{"formula": "MgBaAsH", "sg": "P3m1", "xc": "GGA-PBEsol", "bulk modulus B0 [GPa]": 41}
{"formula": "Ag-Au-Sn compound Ag3Au2Sn", "sg": "C2", "xc": "HSE", "bulk modulus B0 [GPa]": 99}
{"formula": "Zn3Hg2S2Te3", "sg": "R3m", "xc": "Stillinger-Weber (force field)", "bulk modulus B0 [GPa]": 66}
{"formula": "InLiSeS", "sg": "I212121", "xc": "GGA-PBEsol", "bulk modulus B0 [GPa]": 36}
{"formula": "MgPb2S2Se", "sg": "P-3m1", "xc": "GGA-PBEsol", "bulk modulus B0 [GPa]": 62}
{"formula": "Hf-Zr-Pd-Zn compound HfZrPdZn", "sg": "P4mm", "xc": "GGA-PBEsol", "bulk modulus B0 [GPa]": 135}
{"formula": "Ta-V-Fe-Co compound Ta2VFeCo2", "sg": "C2/m", "xc": "HSE", "bulk modulus B0 [GPa]": 262}
{"formula": "TaRhNiCu", "sg": "I-4m2", "xc": "MACE-MPA-0 (machine-learned potential)", "bulk modulus B0 [GPa]": 227}
{"formula": "barium lithium telluride BaLi2Te2", "sg": "I4/mmm", "xc": "GGA-PBEsol", "bulk modulus B0 [GPa]": 33}
{"formula": "Ta-Ga compound Ta3Ga", "sg": "Pm-3n", "xc": "PET-OMAD-S (machine-learned potential)", "bulk modulus B0 [GPa]": 177}
{"formula": "K3F2Br", "sg": "Immm", "xc": "GGA-PBEsol", "bulk modulus B0 [GPa]": 22}
{"formula": "RbKCs2SeS", "sg": "I212121", "xc": "PET-MAD-S 1.6+D3(BJ) (machine-learned potential)", "bulk modulus B0 [GPa]": 16}
{"formula": "Sc-Pt-Pd compound ScPtPd2", "sg": "P4/mmm", "xc": "HISS", "bulk modulus B0 [GPa]": 173}
{"formula": "zinc indium gallium oxide Zn2InGa3O8", "sg": "R-3m", "xc": "PET-OMAD-S (machine-learned potential)", "bulk modulus B0 [GPa]": 169}
{"formula": "Sc6Si2Te3Se", "sg": "C2", "xc": "PET-MAD-S 1.6 (machine-learned potential)", "bulk modulus B0 [GPa]": 64}
{"formula": "SbLaO3", "sg": "R3m", "xc": "GGA-PBEsol", "bulk modulus B0 [GPa]": 51}